Calculated properties

IrBO3 (R-3c) by HSE06 → calculated min. direct gap 3.61 eV, calculated fundamental gap including spin–orbit effects 3.45 eV, mass density 9.14 g/cm3, decomposition energy (negative if stable) 33 meV per atom
rhombohedral Cu$_3$LiGe$_2$O$_6$ (R-3c, no. 167) by HSE06 → calculated min. direct gap 2.51 eV